DFT results

Compound, Case, Functional, Remark, "Core-level Ge 3d5/2 binding energy (from the vacuum level of the adsorbate-free surface, calibrated to one measured line) [eV]", Core-level Ge 3d5/2 binding-energy shift (relative to the substrate's own line) [eV]
"Ge(100)-p(2×2) (clean, buckled dimers)", "surface Ge atom (bonded to 3 Ge, and to I of the adsorbate; 0.5 Å below the adsorbate-free surface's top heavy atom) beside reacted HI (split into I (on Ge) and H (on Ge)), surface concentration Γ = 0.78 nm⁻²", HSE06 ΔSCF on r2SCAN+rVV10 geometries, "its lab check passed, but had no case like this; a 3p hole stands in for the 3d one; other products may be lower", 34.16, 0.33